Simulation summary

the electron-induced dipolar dissociation of gaseous ReI3 into I⁻ and ReI2⁺ was studied in PBE0-D3(BJ)//ωB97X-D3(BJ) (remark: not checked against measurements), where its thermochemical threshold energy at 0 K equals 7.58 eV.
the gas-phase dissociative electron attachment e⁻ + Zn(OH)(iPr-amd) → Zn(iPr-amd) + OH⁻ (iPr-amd: N,N'-diisopropylacetamidinato) was studied in r2SCAN-D4//ωB97X-D3(BJ) (remark: not checked against measurements), where its thermochemical threshold energy at 0 K equals 2.53 eV.
Within CCSD(T)//ωB97X-D3(BJ), the gas-phase dissociative ionization e⁻ + SnH2(iPr) → SnH2 + iPr⁺ + 2 e⁻ (remark: not checked against measurements) is found to have a thermochemical threshold energy at 0 K of 8.85 eV.
Within ωB97M-V//ωB97X-D3(BJ), the gas-phase EI fragmentation pathway NHCl + e⁻ → NH + Cl⁺ + 2e⁻ (remark: not checked against measurements) is found to have a thermochemical threshold energy at 0 K of 15.67 eV.
Within PBE0-D3(BJ)//ωB97X-D3(BJ), the gas-phase dissociative ionization e⁻ + Mg(NEtMe)(OH) → Mg(NEtMe)⁺ (rearranged) + OH + 2 e⁻ (remark: not checked against measurements) is found to have a thermochemical threshold energy at 0 K of 11.14 eV.
Within ωB97M-V//ωB97X-D3(BJ), the gas-phase dissociative ionization e⁻ + SnMe3(OiPr) → SnMe2(OiPr) + CH3⁺ + 2 e⁻ (remark: not checked against measurements) is found to have a thermochemical threshold energy at 0 K of 12.67 eV.
Within ωB97M-V//ωB97X-D3(BJ), the gas-phase dissociative ionization e⁻ + Rh(hfac)(CO) → Rh(hfac)⁺ + CO + 2 e⁻ (hfac: hexafluoroacetylacetonato) (remark: not checked against measurements) is found to have a thermochemical threshold energy at 0 K of 10.02 eV.
Within PBE0-D3(BJ)//ωB97X-D3(BJ), the gas-phase dissociative ionization e⁻ + SiH2(NMe2) → SiH(NMe2)⁺ + H + 2 e⁻ (remark: not checked against measurements) is found to have a thermochemical threshold energy at 0 K of 10.14 eV.
the gas-phase electron-impact dissociative ionization e + SiFBrI → SiFI⁺ + Br + 2e was studied in ωB97M-V//ωB97X-D3(BJ) (remark: not checked against measurements), where its thermochemical threshold energy at 0 K equals 11.43 eV.
Within CCSD(T)//ωB97X-D3(BJ), the gas-phase electron-impact dissociative ionization e + SiH2FBr → SiH2Br⁺ + F + 2e (remark: not checked against measurements) is found to have a thermochemical threshold energy at 0 K of 14.31 eV.
the gas-phase EI fragmentation pathway ClNO2 + e⁻ → ClNO + O⁺ + 2e⁻ was studied in PBE0-D3(BJ)//ωB97X-D3(BJ) (remark: not checked against measurements), where its thermochemical threshold energy at 0 K equals 17.03 eV.
Within ωB97M-V//ωB97X-D3(BJ), gas-phase dissociative electron capture by Sn(allyl) producing allyl⁻ and a free Sn atom (remark: not checked against measurements; an atom's spin-orbit lowering may be too small) is found to have a thermochemical threshold energy at 0 K of 1.51 eV.
Within PBE0-D3(BJ)//ωB97X-D3(BJ), dissociative electron attachment to gas-phase GaBr producing Ga⁻ and Br (remark: not checked against measurements; an atom's spin-orbit lowering may be too small) is found to have a thermochemical threshold energy at 0 K of 3.84 eV.
Within PBE0-D3(BJ)//ωB97X-D3(BJ), the gas-phase dissociative ionization e⁻ + CF3CH=CHCF3 → CF3CHCHCF2 + F⁺ + 2 e⁻ (parent molecule: (E)-1,1,1,4,4,4-hexafluoro-2-butene) is found to have a thermochemical threshold energy at 0 K of 21.98 eV.
the gas-phase dissociative ionization e⁻ + n-C4H10 → C2H5⁺ + C2H5 + 2 e⁻ (parent molecule: butane) was studied in CCSD(T)//ωB97X-D3(BJ), where its thermochemical threshold energy at 0 K equals 11.79 eV.
the gas-phase dissociative ionization e⁻ + CoCl2(NH2) → CoCl2 + NH2⁺ + 2 e⁻ was studied in r2SCAN-D4//ωB97X-D3(BJ) (remark: not checked against measurements), where its thermochemical threshold energy at 0 K equals 13.01 eV.
the gas-phase dissociative electron attachment e⁻ + InMe2(AsH3) → InMe(AsH3)⁻ + CH3 was studied in PBE0-D3(BJ)//ωB97X-D3(BJ) (remark: not checked against measurements), where its thermochemical threshold energy at 0 K equals 0.95 eV.
Within CCSD(T)//ωB97X-D3(BJ), the gas-phase EI fragmentation pathway OAc + e⁻ → [CO2]⁺ + CH3 + 2e⁻ (parent molecule: the neutral radical of the acetato ligand) (remark: not checked against measurements) is found to have a thermochemical threshold energy at 0 K of 13.06 eV.
Within ωB97M-V//ωB97X-D3(BJ), the gas-phase ion-pair formation e⁻ + SnMe(OH)3 → SnMe(OH)2⁺ + OH⁻ + e⁻ (remark: not checked against measurements) is found to have a thermochemical threshold energy at 0 K of 9.42 eV.
the gas-phase dissociative electron attachment e⁻ + TiCl3(OEt) → TiCl2(OEt) + Cl⁻ was studied in ωB97M-V//ωB97X-D3(BJ) (remark: not checked against measurements), where its thermochemical threshold energy at 0 K equals 0.22 eV.
the gas-phase dissociative ionization e⁻ + FeOF2 → FeOF⁺ + F + 2 e⁻ was studied in PBE0-D3(BJ)//ωB97X-D3(BJ) (remark: not checked against measurements; a ground state's spin is unsure), where its thermochemical threshold energy at 0 K equals 14.17 eV.
the gas-phase dissociative ionization e⁻ + Sb(SiMe3)2 → Sb(SiMe3)⁺ (rearranged) + SiMe3 + 2 e⁻ was studied in PBE0-D3(BJ)//ωB97X-D3(BJ) (remark: not checked against measurements), where its thermochemical threshold energy at 0 K equals 10.08 eV.
the gas-phase dissociative ionization e⁻ + C5Me5H → C9H13 (SMILES CC1=C(C)C(C)=C(C)[CH]1) + CH3⁺ + 2 e⁻ (parent molecule: pentamethylcyclopentadiene) was studied in ωB97M-V//ωB97X-D3(BJ), where its thermochemical threshold energy at 0 K equals 12.61 eV.
Within CCSD(T)//ωB97X-D3(BJ), the gas-phase EI fragmentation pathway RhHF2 + e⁻ → RhHF + F⁺ + 2e⁻ (remark: not checked against measurements) is found to have a thermochemical threshold energy at 0 K of 21.29 eV.